The (11-20) facet of Ti4AuZnC2 (space group P-6m2, #187) (d_slab = 7.6 Å) was studied in DFT (PBEsol), where its N(E) within ~0.2 eV of E_F equals 0.686 states/eV per atom.

Within DFT (PBEsol), the (11-20) facet of InAl2 (space group P-3m1, #164) (d_slab = 6.0 Å) is found to have a surface energy γ of 0.7 J m⁻².

Mg2Sc2Pd (space group I4/mmm, #139) was studied in optB88-vdW, where its N(E) within ~0.2 eV of E_F equals 0.693 states/eV per atom.

Within MS-PBEl, the (10-10) surface of Sc3Ru2Ir (space group P-3m1) (3.9 Å film) (remark: doubtful: it includes the strain energy of another functional's geometry) is found to have a surface energy γ of 2.0 J m⁻².

Within DFT (PBEsol), the (010) facet of CoNiB (space group Fdd2, #43) (d_slab = 4.6 Å) is found to have a workfunction of 5.4 eV.

Substitutional tellurium on the sulfur site (next to 3 Pt) in Sn2Pt3S2Se8 (space group P3m1, #156) (1 in every 6 substituted) was studied in DFT (r2SCAN) (remark: doubtful: it includes the strain energy of another functional's geometry), where its substitutional energy equals -0.1 eV.

A neutral native sulfur interstitial in Sn4S5Te3 (space group P3m1, #156) (36-atom supercell, referenced to the pure elements) was studied in PET-OMat-S (machine-learned potential) (remark: doubtful: it includes the strain energy of another functional's geometry), where its ΔE_f equals 0.4 eV.

The neutral zirconium vacancy (site 2 of 2) in Zr2Ti2CrN5 (space group I4mm, #107) (50-atom supercell, referenced to the pure elements) was studied in DFT (PBEsol) (remark: not the ground state), where its ΔE_f equals 3.4 eV.

The (001) surface of Cu2ZrS3 (space group C2/m) (12.8 Å film) was studied in DFT (PBEsol), where its CBM depth below vacuum equals 4.3 eV.

Within DFT (PBEsol), the (0001) facet of Pd3NiSb8 (space group R-3, #148) (d_slab = 11.1 Å) is found to have a N(E) within ~0.2 eV of E_F of 0.437 states/eV per atom.

The (010) facet of PtNi4CuAl4 (space group Amm2, #38) (d_slab = 7.6 Å) was studied in hybrid DFT (HSE06), where its N(E) within ~0.2 eV of E_F equals 0.377 states/eV per atom.

Within DFT (r2SCAN), LaAg4Al2 (space group I4/mmm, #139) is found to have a N(E) within ~0.2 eV of E_F of 0.387 states/eV per atom.

Within DFT (PBEsol), WZn6 (space group Fm-3m, #225) (remark: doubtful) is found to have a N(E) within ~0.4 eV of E_F of 0.555 states/eV per atom.

Substitutional silicon on the antimony site in SrCaSb (space group I4/mmm, #139) (1 in every 10 substituted) was studied in DFT (PBEsol), where its net spin magnetic moment per cell equals 1 μ_B and its highest spin magnetic moment among all atomic sites equals 0.029 μ_B.

Within DFT (LDA), the (100) facet of MoSi2-type Au2Al (space group I4/mmm, #139) (d_slab = 10.0 Å) (remark: doubtful: it includes the strain energy of another functional's geometry) is found to have a surface energy γ of 1.5 J m⁻².

Substitutional sodium on the calcium site in CaCrMnP2 (space group I-4m2, #119) (1 in every 5 substituted) was studied in MS-B86bl, where its N(E) within ~0.4 eV of E_F equals 0.478 states/eV per atom, its spin polarisation near the Fermi level equals -7.35 %, its net spin magnetic moment per cell equals 17.72 μ_B and its highest spin magnetic moment among all atomic sites equals 1.905 μ_B.

Within r2SCAN+rVV10, the (100) facet of Sc2MnGe2 (space group P4/mbm, #127) (d_slab = 6.5 Å) (remark: not the ground state; doubtful) is found to have a spin polarisation near the Fermi level of -9.67 %.

The (0001) facet of Sr3CoC3N3 (space group P6_3/m, #176) (d_slab = 10.7 Å) was studied in hybrid DFT (HSE06), where its CBM depth below vacuum equals 1.6 eV.

PdAu2Cu2Zn2 (space group C2/m, #12) was studied in DFT (r2SCAN), where its shortest interatomic contact equals 2.623 Å.

Within DFT (PBEsol), Nb4Ir4Ga2BiSb (space group I-4, #82) is found to have an E_form of -0.4 eV/atom.

Within r2SCAN+rVV10, substitutional gallium on the tin site in TaSn2S4Se2 (space group P-3m1, #164) (1 in every 8 substituted) is found to have a N(E) within ~0.4 eV of E_F of 0.313 states/eV per atom.

Within hybrid DFT (HSE06), the neutral lanthanum vacancy (next to 5 Ge and 2 Pd) in La3PdGe3 (space group Imm2, #44) (35-atom supercell, referenced to the pure elements) (remark: doubtful: it includes the strain energy of another functional's geometry) is found to have a ΔE_f of 3.4 eV.

The (010) facet of CsBeBr3 (space group Cmc2_1, #36) (d_slab = 14.2 Å) was studied in DFT (r2SCAN) (remark: doubtful: the cells may differ in a second way, such as a distortion that only some of them made, so their differences needn't come from the stated change), where its E_vac − E_VBM equals 6.7 eV.

A (111) film of YbPb3 (approximately 8 Å thick, with Sn on the outermost Pb sites) was studied in DFT (r2SCAN), where its theoretical energy gap equals 0.0 eV.

Within SevenNet-l3i5+D3(BJ) (machine-learned potential), BaSr2Nb2O8 (space group R3m) (remark: doubtful: the cell and its end members may not have kept one structure) is found to have an energy relative to the composition-weighted average of Ba3Nb2O8 and Sr3Nb2O8 in their R-3m forms of 19.27 meV atom⁻¹.

Within SCAN+rVV10, the (110) facet of Al2SiS (space group I-42d, #122) (d_slab = 3.9 Å) is found to have an E_vac − E_VBM of 5.4 eV.

Within DFT (r2SCAN), substitutional carbon on the arsenic site in K4Cu2AsSb (space group Amm2, #38) (1 in every 4 substituted) is found to have a net spin magnetic moment per cell of 1 μ_B and a highest spin magnetic moment among all atomic sites of 0.292 μ_B.

Substitutional cadmium on the magnesium site in MgLa2N2 (space group I4/mmm, #139) (1 in every 5 substituted) was studied in DFT (PBEsol), where its N(E) within ~0.4 eV of E_F equals 0.351 states/eV per atom.

Within hybrid DFT (HSE06), the (101) surface of Ti4TaRu5 (space group P4/mmm) (12.0 Å film) is found to have a theoretical energy gap of 0.0 eV.

The (001) surface of ScGaO3 (space group C2/c) (5.3 Å film) was studied in hybrid DFT (HSE06), where its CBM depth below vacuum equals 2.7 eV.

Substitutional iron on the rhodium site in RhCu2 (space group P-3m1, #164) (1 in every 9 substituted) was studied in PET-OMat-S (machine-learned potential), where its substitutional energy equals -0.1 eV.

Within DFT (PBEsol), the (100) facet of BaGa (space group I4/mmm, #139) (d_slab = 11.0 Å) is found to have a workfunction of 3.3 eV.